Simulation summary

YCuAsP (P4/nmm, no. 129), (100) facet, slab thickness = 7.6 Å / DFT-PBEsol / DOS within ~0.2 eV of EF 0.389 states/eV per atom
FeSn2 (I4/mcm) / WC (remark: not the ground state) / DOS within ~0.2 eV of EF 0.531 states/eV per atom / spin polarization around the Fermi energy -23.46 % / largest atomic spin magnetic moment 1.655 μ_B; vs measured: ordered moment = 1.6 μB (tetragonal, for Fe, neutron diffraction)
scandium monophosphide, (001) slab, roughly 11 angstroms thick / DFT (LDA) / DOS within ~0.2 eV of EF 0.144 states/eV per atom
ordered Hf0.5Zr0.5N (Pmmn, no. 59) / DFT-PBEsol / DOS within ~0.2 eV of EF 0.264 states/eV per atom
L10 NiCu (P4/mmm), (110) surface, 10.5 Å film / DFT (LDA) / DOS within ~0.2 eV of EF 1.660 states/eV per atom
PtAgCuZn, (110) slab, ≈9-Å-thick layer with the outermost Ag substituted by Pd, indices in the ordered crystal's lattice basis / DFT-PBEsol (remark: doubtful) / DOS within ~0.2 eV of EF 0.390 states/eV per atom
HfTiN (Cmmm), (010) surface, 11.2 Å film / RPBE / DOS within ~0.2 eV of EF 0.832 states/eV per atom
ZrTaN2 (P-3m1), (10-10) surface, 5.2 Å film / optB88-vdW / DOS within ~0.2 eV of EF 0.707 states/eV per atom
WGeSi (I4mm, no. 107), (100) facet, slab thickness = 4.9 Å / WC / DOS within ~0.2 eV of EF 0.486 states/eV per atom
nickel hexathiohypodiphosphate (C2/m, no. 12), atomically thin sheet, thickness of 2 layers / PBE+D3(BJ) (remark: not the ground state) / DOS within ~0.2 eV of EF 0.249 states/eV per atom / spin polarization around the Fermi energy -4.87 % / largest atomic spin magnetic moment 1.230 μ_B
WRuO4 (Cmmm, no. 65), (010) facet, slab thickness = 6.8 Å / DFT-PBEsol / DOS within ~0.2 eV of EF 0.548 states/eV per atom
CrB-type vanadium monoboride / DFT (r2SCAN) / DOS within ~0.2 eV of EF 0.289 states/eV per atom / average electron speed at the Fermi level 4.028 10⁵ m/s
zirconium(III) nitride, (10-10) slab, ~11 Å thick, outermost N replaced by As / DFT (LDA) (remark: doubtful) / DOS within ~0.2 eV of EF 0.407 states/eV per atom
θ-Al2Cu, (101) facet, slab thickness = 3.8 Å / DFT (r2SCAN) / DOS within ~0.2 eV of EF 0.477 states/eV per atom
ordered Nb0.5Ta0.5C (P4/mmm, no. 123), (110) facet, slab thickness = 6.7 Å / DFT-PBE / DOS within ~0.2 eV of EF 0.416 states/eV per atom
Fe2AlB2 MAB phase, (100) facet, slab thickness = 5.8 Å / DFT-PBEsol / DOS within ~0.2 eV of EF 0.791 states/eV per atom / spin polarization around the Fermi energy -18.09 % / largest atomic spin magnetic moment 1.115 μ_B
FeRh2Sb (I4/mmm), (100) surface, 8.1 Å film / revPBE / DOS within ~0.2 eV of EF 0.781 states/eV per atom / spin polarization around the Fermi energy -34.59 % / largest atomic spin magnetic moment 3.057 μ_B
Na6ZnSn2 (C2/m), (010) surface, 5.4 Å film / DFT (LDA) / DOS within ~0.2 eV of EF 0.162 states/eV per atom
ordered Sn0.5Ge0.5 (Pmma, no. 51), (001) facet, H-passivated thin film, t = 18.5 Å / DFT-PBEsol (remark: doubtful) / DOS within ~0.2 eV of EF 0.053 states/eV per atom
AgAl5 (P2/m, no. 10), (001) facet, slab thickness = 13.9 Å / DFT (LDA) / DOS within ~0.2 eV of EF 0.428 states/eV per atom
MnP-type nickel monosilicide (Pnma, no. 62), (001) facet, slab thickness = 14.0 Å / DFT-PBEsol / DOS within ~0.2 eV of EF 0.408 states/eV per atom
AuAg (R-3m, no. 166), (11-20) facet, slab thickness = 8.8 Å / PW91 / DOS within ~0.2 eV of EF 0.322 states/eV per atom
CoCu, (11-20) slab, ~7 Å thick, outermost Co replaced by Al / DFT-PBEsol / DOS within ~0.2 eV of EF 0.827 states/eV per atom / spin polarization around the Fermi energy -43.48 %
HfCoNiSi2 (I-4m2) / DFT-PBE / DOS within ~0.2 eV of EF 0.605 states/eV per atom / spin polarization around the Fermi energy 6.48 % / largest atomic spin magnetic moment 0.434 μ_B
rock-salt LaS (Fm-3m), (001) surface, 11.6 Å film / DFT-PBEsol / DOS within ~0.2 eV of EF 0.559 states/eV per atom
niobium diarsenide (I4/mmm, no. 139), (110) facet, slab thickness = 4.8 Å / DFT (r2SCAN) / DOS within ~0.2 eV of EF 0.632 states/eV per atom
CoNiGeSi (Pmm2), (110) surface, 6.7 Å film / DFT (r2SCAN) / DOS within ~0.2 eV of EF 0.618 states/eV per atom
WMoSi4 (C2/m), (100) surface, 15.7 Å film / DFT-PBEsol / DOS within ~0.2 eV of EF 0.309 states/eV per atom
Pt2Si3 (P63/mmc, no. 194), (0001) facet, slab thickness = 6.0 Å / optB88-vdW (remark: doubtful) / DOS within ~0.2 eV of EF 0.382 states/eV per atom
Ta2NbC3 (Immm, no. 71), (010) facet, slab thickness = 9.0 Å / DFT-PBE / DOS within ~0.2 eV of EF 0.346 states/eV per atom
TaVH (Cm, no. 8), (010) facet, slab thickness = 6.4 Å / WC / DOS within ~0.2 eV of EF 0.909 states/eV per atom
HfTaSe2Te2 (Pm) / PBE+D3(BJ) / DOS within ~0.2 eV of EF 0.451 states/eV per atom